Simulation summary

Na₂CdZnBr₄ (I4̄2m, no. 121), (110) slab by r²SCAN -> surface energy 0.07 J m-2
AgZrNS (Pmmn, no. 59), (001) slab by r²SCAN -> surface energy 0.59 J m-2